Computed values

Rb2Te3 (space group Pnma) by HSE06 hybrid DFT => calculated least direct gap 1.63 eV, calculated band gap with spin-orbit coupling 1.36 eV
ThCr2Si2-type BaPd2As2 (space group I4/mmm) by r2SCAN meta-GGA => density 7.81 g/cm³, energy above competing phases 24 meV/atom, cohesive energy 4.02 eV/atom, states at Fermi level 0.43 per eV per atom